Simulation summary

r²SCAN run on N replacing O near the interface of an amorphous HfO2 layer on amorphous SiO2, d = 0.7 Å from interface 1 into a-HfO2, first shell 1 Hf / 1 Si (remark: one site in one model; the glass itself may hold the carrier; not converged with the cell's size; the same calculation in HSE06 missed its lab check) finished: E_t − E_v (+2/+1), a-HfO2 = 0.20 eV
HISS run on interstitial oxygen near the interface between amorphous HfO2 and the underlying amorphous Al2O3, d = 5.1 Å from interface 2 into a-Al2O3, bonding: 2 O (q = +2), 3 Al (q = -2) (remark: one site in one model; the defect moves or rebonds away from this site; its depth differs with its charge; the same calculation in HSE06 missed its lab check) finished: E_t − E_v (+2/0), a-HfO2 = 1.21 eV